## AgCuS(110) (Cmcm)/LaAlO₃(110) (Pm-3m) stack, fit 2
r2SCAN+rVV10 results
work of separation: 0.739 J/m²
shortest distance across: 1.95 Å
interface dipole: 1.20 eV